Simulation summary

gas-phase dissociative electron attachment e⁻ + TiCpCl → TiCp⁻ + Cl / PBE0-D3(BJ)//ωB97X-D3(BJ) (remark: not checked against measurements; a ground state's spin is unsure) / thermochemical threshold energy at 0 K 5.11 eV
the gas-phase ion-pair formation e⁻ + nPrSH → CH3CH2CH2S⁺ (rearranged) + H⁻ + e⁻, parent molecule: 1-propanethiol / ωB97M-V//ωB97X-D3(BJ) (remark: not checked against measurements) / thermochemical threshold energy at 0 K 9.79 eV
gas-phase DEA pathway of AlF3(CO) with AlF3⁻ as the ionic fragment and CO as the neutral fragment / ωB97M-V//ωB97X-D3(BJ) (remark: not checked against measurements) / thermochemical threshold energy at 0 K -0.26 eV
loss of H⁻ from H2CS on gas-phase electron attachment to leave neutral HCS / ωB97M-V//ωB97X-D3(BJ) (remark: not checked against measurements) / thermochemical threshold energy at 0 K 3.16 eV
gas-phase dissociative ionization e⁻ + TMCTS → C3H13O4Si4⁺ (SMILES C[SiH]1O[SiH]O[SiH](C)O[SiH](C)O1) (rearranged) + CH3 + 2 e⁻, parent molecule: 2,4,6,8-tetramethylcyclotetrasiloxane / r²SCAN-D4//ωB97X-D3(BJ) (remark: not checked against measurements) / thermochemical threshold energy at 0 K 9.42 eV
gas-phase ion-pair formation e⁻ + IrMe(CO)2 → Ir(CO)2⁻ + CH3⁺ + e⁻ / ωB97M-V//ωB97X-D3(BJ) (remark: not checked against measurements) / thermochemical threshold energy at 0 K 10.36 eV
appearance of H⁺ from gaseous Ge(O)H2 under electron impact (co-products: Ge(O)H + 2 e⁻) / r²SCAN-D4//ωB97X-D3(BJ) (remark: not checked against measurements) / thermochemical threshold energy at 0 K 16.36 eV
gas-phase dissociative ionization e⁻ + Ta(NEt)I3 → Ta(NEt)I2⁺ + I + 2 e⁻ / B2GP-PLYP-D3(BJ)//ωB97X-D3(BJ) (remark: not checked against measurements) / thermochemical threshold energy at 0 K 10.97 eV
gas-phase ion-pair formation e⁻ + Me-amd → CH3NC(CH3)N⁺ (rearranged) + CH3⁻ + e⁻, parent molecule: the neutral radical of the N,N'-dimethylacetamidinato ligand / B2GP-PLYP-D3(BJ)//ωB97X-D3(BJ) (remark: not checked against measurements) / thermochemical threshold energy at 0 K 9.65 eV
gas-phase dissociative ionization e⁻ + GaCl(NMe2) → GaCl + NMe2⁺ + 2 e⁻ / r²SCAN-D4//ωB97X-D3(BJ) (remark: not checked against measurements; a ground state's spin is unsure; the ion is taken intact, though it has a lower isomer) / thermochemical threshold energy at 0 K 9.45 eV
the gas-phase dissociative electron attachment e⁻ + ReBr3 → ReBr2⁻ + Br / ωB97M-V//ωB97X-D3(BJ) (remark: not checked against measurements) / thermochemical threshold energy at 0 K 0.17 eV
the gas-phase ion-pair formation e⁻ + Ru(OAc)2 → Ru(OAc)⁺ + OAc⁻ + e⁻ / ωB97M-V//ωB97X-D3(BJ) (remark: not checked against measurements) / thermochemical threshold energy at 0 K 8.71 eV
loss of I⁻ from SnBrI3 on gas-phase electron attachment to leave neutral SnBrI2 / r²SCAN-D4//ωB97X-D3(BJ) (remark: not checked against measurements) / thermochemical threshold energy at 0 K -0.82 eV
dissociative electron capture by gaseous NbI2 to give NbI⁻ and atomic iodine / CCSD(T)//ωB97X-D3(BJ) (remark: not checked against measurements; a ground state's spin is unsure) / thermochemical threshold energy at 0 K 2.29 eV
dissociative electron capture by gaseous CoOF to give CoF⁻ and atomic oxygen / B2GP-PLYP-D3(BJ)//ωB97X-D3(BJ) (remark: not checked against measurements) / thermochemical threshold energy at 0 K 3.20 eV
the gas-phase dissociative ionization e⁻ + CHFCl2 → CFCl2⁺ + H + 2 e⁻ / r²SCAN-D4//ωB97X-D3(BJ) / thermochemical threshold energy at 0 K 12.09 eV